DFT results

Q: What does r2SCAN give for YGe2 (No. 12)?
A: The shortest Y nearest-neighbor distance is 2.972 angstrom.